Formula  System  Method  Remark  ¹⁷O C_Q [MHz]  EFG tensor asymmetry
InGaZnO4 (amorphous, quench rate = 270 K/ps)  O atom (neighbours Zn at 1.90 Å (which has 4 O), Zn at 1.98 Å (4 O), Zn at 2.01 Å (4 O), Zn at 2.04 Å (4 O); 2.97 Å from the defect) at an O vacancy holding one H (charge +1; as H on metal; the missing O was bonded to 2 In and 2 Zn; nearest metals In at 1.9 Å, In at 2.4 Å, Zn at 2.8 Å, Zn at 2.8 Å and Zn at 3.0 Å)  LAK on r2SCAN geometries  such values missed their lab check; a learned potential made the glass  0.79  0.56